formula; functional; remark; E_max of the proposed path vs. gas-phase reactant [eV]
the reaction BH2I* → BH2* + I* on Mo(111); rev-vdW-DF2; "this method missed its lab check; no saddle was found on the path; a reactant or product has no intact minimum"; -0.60